r²SCAN gives CdMnSe$_{2}$ [P3m1, trigonal] an E$_{form}$ of -0.84 eV atom⁻¹.
r2SCAN+D4 predicts that (AsBr2Cl2)(BrCl2) [P21212] has an E$_{form}$ of -0.41 eV atom⁻¹.